When Nb2TiMo (Fm-3m) is calculated with optB86b-vdW, the density of states within about 0.2 eV of the Fermi energy is 1.486 states/eV per atom and the Fermi-surface average of vF is 4.397 10⁵ m/s. We ran rVV10 on TiTaPd2Si2 (Amm2) and found that its density of states within about 0.2 eV of the Fermi energy is 0.778 states/eV per atom. We ran PBEsol on Be2GePbP4 (I-4) and found that its density of states within about 0.2 eV of the Fermi energy is 0.021 states/eV per atom, its Hill shear modulus is 51.58 GPa, its Hill-averaged Young's modulus is 127.0 GPa, its elastic constant C11 is 128.6 GPa, its elastic constant C12 is 54.50 GPa and its elastic constant C13 is 52.98 GPa. When WRh2 (Immm) is calculated with LDA, the density of states within about 0.2 eV of the Fermi energy is 0.989 states/eV per atom and the Fermi-surface average of vF is 3.954 10⁵ m/s. When C5Si3 (Amm2) is calculated with LDA, the density of states within about 0.2 eV of the Fermi energy is 0.086 states/eV per atom. When α-ThSi2-type LaGe2 (I41/amd) (under uniaxial strain of +0.5% in the [001] direction) is calculated with PBEsol, the density of states within about 0.2 eV of the Fermi energy is 0.384 states/eV per atom. When Zn3Sc2Os (P4/mmm) is calculated with vdW-DF3-opt1 (remark: doubtful), the density of states within about 0.2 eV of the Fermi energy is 0.364 states/eV per atom. When CaIrGaSi (R3m) (on the lattice of CaIrGaAl) is calculated with LDA, the density of states within about 0.2 eV of the Fermi energy is 0.472 states/eV per atom and the Fermi-surface average of vF is 5.961 10⁵ m/s.